Simulation summary

La2ScRh4P3 (P-4m2), Sb substituting for P (8-fold site), 1 in 12 by GAM (remark: doubtful: it includes the strain energy of another functional's geometry) → substitutional energy -0.02 eV
(001) Zr2CoGe surface (P2_1/m), slab thickness = 13.7 Å by r2SCAN+rVV10 → surface energy 2.01 J/m²
ordered SrS0.8Se0.2 (C2/m), As atom occupying a S lattice site (site 2 of 2), on 1 of 12 sublattice sites by r2SCAN+D4 → net μ_spin per cell 1 μ_B, largest single-site spin moment (m_max) 0.610 μ_B
Ti3In (I4/mmm) by r2SCAN → cell volume per atom 18.0 A^3/atom
CdHg2Zn2Se5 (Imm2), (100) surface, 8.3 Å film by LDA (remark: doubtful: it includes the strain energy of another functional's geometry) → surface energy 0.38 J/m²
Ba2NbIrO6 (Fm-3m), Sr substituting for Ba, 1 in 8 by HSE06 → calculated maximum bandgap in the neighbourhood of the Fermi energy 2.963 eV, calculated highest occupied to lowest unoccupied eigenvalue gap 2.963 eV
Nb4Co3RuAl2 (C2) by optB88-vdW → DOS within ~0.4 eV of EF 0.959 states/eV per atom
(100) HfMoN2 surface (Pnma), slab thickness = 13.6 Å by vdW-DF2 → DOS within ~0.2 eV of EF 0.344 states/eV per atom